Simulation summary

Formula & Symmetry & Case & Theory & Remark & Result \\
\hline
pristine (001) facet of m-HfO$_{2}$ & - & C atom (bonded to O and Mo, and to O of the surface) of intact adsorbed Mo(CO)6, surface coverage 0.95 nm⁻² & HSE06 ΔSCF on r2SCAN+rVV10 geometries & not checked against measurements; the surface is metastable, as it has a lower form; a bond of the surface opens & core-level C 1s binding-energy shift relative to C bonded to O and Mo in gaseous hexacarbonylmolybdenum -0.87 eV \\
Ru(0001) fully covered with fcc-site H & - & C atom (in a molecule with no bond to the surface; bonded to 3 C) of intact adsorbed benzaldehyde, surface coverage 0.99 nm⁻² & r2SCAN ΔSCF on r2SCAN+rVV10 geometries & not checked against measurements; a charge-transfer final state, so the main line may lie higher & core-level C 1s binding-energy shift (relative to C bonded to 3 C in gaseous benzaldehyde, after adding the adsorbate-free surface's work function) -1.49 eV; final-state (screening) part of the C 1s shift (relative to C bonded to 3 C in gaseous benzaldehyde, after adding the adsorbate-free surface's work function) -1.80 eV \\
amorphous Al$_{2}$O$_{3}$ surface at a coverage of 7.2 F atoms per nm² & - & C atom (bonded to 3 H and Si; C-Si 1.87 Å) of intact adsorbed SiMe2(NMe2)2, surface coverage 0.90 nm⁻² & r2SCAN ΔSCF on r2SCAN+rVV10 geometries & not checked against measurements; one small patch, and a learned potential made the glass; the surface is metastable, as it has a lower form & C 1s BE shift referenced to C attached to 3 H and one Si in BDMADMS vapor 2.14 eV; initial-state component of the C 1s chemical shift with respect to C with one Si and 3 H neighbours in bis(dimethylamino)dimethylsilane vapour 2.81 eV; C 1s ΔE$_{B}$, final-state part (ref. C bonded to 3 H and 1 Si in SiMe2(NMe2)2 gas) -0.67 eV \\
fluorinated wurtzite ZnO(10-10) with 11.9 F per nm² & - & C atom (bonded to 2 O and C) of intact adsorbed acetic acid, surface coverage 0.75 nm⁻² & PBEsol ΔSCF on r2SCAN+rVV10 geometries & not checked against measurements; the surface is metastable, as it has a lower form; less sure, as electrons probably drifted into a level that the hole pulls down & C 1s binding energy shift relative to C bonded to 2 O and C in gas-phase AcOH 0.03 eV \\
Si(100)(2×1) with 0.5 ML OH and 0.5 ML H paired on each dimer, with OH confined to one side of the row & - & C atom (in a molecule with no bond to the surface; bonded to 3 H and Si; one of 6 alike) of intact adsorbed SiMe3(NHSiMe3), surface coverage 0.85 nm⁻² & HSE06 ΔSCF on r2SCAN+rVV10 geometries & not checked against measurements; the surface is metastable, as it has a lower form & core-level C 1s binding-energy shift (relative to C bonded to 3 H and Si in gaseous SiMe3(NHSiMe3)) -0.67 eV \\
(101) surface of α-cristobalite SiO$_{2}$ with a single-silanol density of 4.9 nm⁻² & - & C atom (in C13H17HfO4; bonded to H, 2 C and Hf; C-C 1.48 to 1.54 Å, C-Hf 2.29 Å) of the adsorbed product of the step O-Hf(MeCp)2(OMe)* + O3 → O-Hf(MeCp)(OMe)(MeCpO3)* (earlier: Hf(MeCp)2Me(OMe) binds at O-H and loses Me as CH4), surface coverage 0.61 nm⁻² & r2SCAN ΔSCF on r2SCAN+rVV10 geometries & not checked against measurements; the product may have lower forms & core-level C 1s binding-energy shift (relative to C bonded to H, 2 C and Hf in gaseous Hf(MeCp)2Me(OMe), a mean over 4 such atoms) -0.56 eV; initial-state part of the C 1s shift (relative to C bonded to H, 2 C and Hf in gaseous Hf(MeCp)2Me(OMe), a mean over 4 such atoms) 0.06 eV; final-state (screening) part of the C 1s shift (relative to C bonded to H, 2 C and Hf in gaseous Hf(MeCp)2Me(OMe), a mean over 4 such atoms) -0.62 eV \\
4H-SiC & P63mc & Mg on Si's site next to Ti on Si's site, 4H polytype, charge -2, on the Si site with 4 C at 1.88 to 1.89 Å, atom: C with 2 Si at 1.80 to 1.81 Å, 1 Ti at 1.91 Å and 1 Mg at 2.09 Å, 1.9 Å from the defect & PBEsol ΔSCF on r2SCAN geometries & such values missed their lab check & C 1s XPS chemical shift vs. the equivalent site in the defect-free crystal -2.08 eV; C 1s core-level binding energy shift relative to the average over C sites in the perfect crystal -2.10 eV \\
hydroxylated monoclinic ZrO2(-111), with 4.5 bridging OH per nm² & - & C atom (in C9H17N2O3Zr; bonded to 3 H and N; one of 3 alike) of the adsorbed product of the step O-Zr(C5H5)(NMe2)2* + O3 → O-Zr(C5H5)(NMe2)(NMeCH2-OOOH)* (earlier: ZrCp(NMe2)3 binds at O-H and loses NMe2 as HNMe2), coverage 0.75 per nm² & r2SCAN ΔSCF on r2SCAN+rVV10 geometries & not checked against measurements; the product may have lower forms & XPS chemical shift of C 1s relative to carbon bonded to 3 H and N in gaseous cyclopentadienyl tris(dimethylamino)zirconium -0.87 eV; initial-state part of the C 1s shift (relative to C bonded to 3 H and N in gaseous ZrCp(NMe2)3) 0.33 eV; screening contribution to the C 1s CLS vs. C bonded to 3 H and N in gas-phase cyclopentadienyl tris(dimethylamido)zirconium -1.20 eV \\
bare a-InGaZnO$_{4}$ surface & - & C atom (bonded to H, 2 C and Ru; one of 8 alike) of intact adsorbed Ru(EtCp)2, surface coverage 0.86 nm⁻² & HSE06 ΔSCF on r2SCAN+rVV10 geometries & not checked against measurements; one small patch, and a learned potential made the glass; a bond of the surface opens & core-level C 1s binding-energy shift (relative to C bonded to H, 2 C and Ru in gaseous Ru(EtCp)2, a mean over 8 such atoms) 1.41 eV \\
bare Cu(100) & - & C atom (in C5H5Mg; bonded to H, 2 C and Mg; one of 5 alike) of reacted MgCp2 (split into C5H5Mg (on Cu) and C5H5 (on Cu)), coverage 0.99 per nm² & RPBE ΔSCF on r2SCAN+rVV10 geometries & not checked against measurements; other products may be lower; a charge-transfer final state, so the main line may lie higher & core-level C 1s binding-energy shift (relative to C bonded to H, 2 C and Mg in gaseous MgCp2, after adding the adsorbate-free surface's work function) -1.05 eV \\
bare β-Si3N4(10-10) & - & C atom (bonded to 2 O and C, and to Si of the surface) of intact adsorbed acetic acid, coverage 0.76 per nm² & HSE06 ΔSCF on r2SCAN+rVV10 geometries & not checked against measurements; at best metastable, as a reacted form is lower; a bond of the surface opens & C 1s binding energy shift relative to C bonded to 2 O and C in gas-phase AcOH -2.82 eV \\
uncovered (110) face of tungsten & - & C atom (bonded to H and 2 C, and to 2 W of the surface; C-C 1.45 to 1.47 Å, C-surface W 2.37 to 2.52 Å) of intact adsorbed benzotriazole, surface coverage 0.88 nm⁻² & r2SCAN ΔSCF on r2SCAN+rVV10 geometries & not checked against measurements & core-level C 1s binding-energy shift (relative to C bonded to H and 2 C in gaseous benzotriazole, 1.38 and 1.40 Å from its heavy neighbours, after adding the adsorbate-free surface's work function) -0.74 eV; initial-state part of the C 1s shift (relative to C bonded to H and 2 C in gaseous benzotriazole, 1.38 and 1.40 Å from its heavy neighbours, after adding the adsorbate-free surface's work function) 2.10 eV; final-state (screening) part of the C 1s shift (relative to C bonded to H and 2 C in gaseous benzotriazole, 1.38 and 1.40 Å from its heavy neighbours, after adding the adsorbate-free surface's work function) -2.84 eV \\
uncovered (110) face of molybdenum & - & C atom (bonded to H and 2 C, and to Mo of the surface) of intact adsorbed HfCp(NMe2)3, surface coverage 0.89 nm⁻² & PBEsol ΔSCF on r2SCAN+rVV10 geometries & not checked against measurements; partly dissociated, with a bond stretched by over 18% & core-level C 1s binding-energy shift (relative to C bonded to H, 2 C and Hf in gaseous HfCp(NMe2)3, after adding the adsorbate-free surface's work function) -0.93 eV \\
nitrided SiO$_{2}$ layer on (11-20)-oriented 4H-SiC & - & C atom (bonded to 1 C at 1.65 Å and 3 Si at 1.92 to 1.94 Å; bonded to the added C; 7.0 Å into the 4H-SiC from the other interface) at C on Si's site (charge 0; 6.8 Å into the 4H-SiC from the interface) in a stack & PBEsol ΔSCF on HSE06 geometries & atoms' shifts narrowly missed their lab check; one small model of the interface & C 1s binding energy shift with respect to the same atom without the defect 0.64 eV; initial-state C 1s binding energy shift relative to the same atom in the defect-free structure 0.75 eV; C 1s ΔBE, final-state part (with defect minus without, same atom) -0.11 eV \\